Calculated properties

With r2SCAN+rVV10 on r2SCAN geometries, we obtain for an extra Mg atom in amorphous Na2Si2O5 (charge +2, Fermi level at mid-gap, mean over cells' lowest sites) (remark: not checked against measurements; a learned potential made the glass) a solution energy (against bulk Mg) of -3.01 eV and a solution energy (against a free Mg atom) of -4.82 eV. With PBEsol on r2SCAN geometries, we obtain for Bi_Zr in CZr (space group Fm-3m) (remark: not checked against measurements) a solution energy (against bulk Bi and bulk Zr) of 7.70 eV. With RPBE on r2SCAN geometries, we obtain for Ag_Ru in RuSi (space group Pm-3m) (remark: not checked against measurements; may not be converged with the cell's size) a solution energy (against bulk Ag and bulk Ru) of 3.73 eV. With PBEsol on r2SCAN geometries, we obtain for Bi_C in CNb (space group Fm-3m) (remark: not checked against measurements; the ideal crystal is unstable in this method) a solution energy (against bulk Bi and diamond) of 8.71 eV.